First-principles data

We ran r2SCAN+rVV10 on K2WSe4 (Pnma) and found that its bulk modulus is 19 GPa.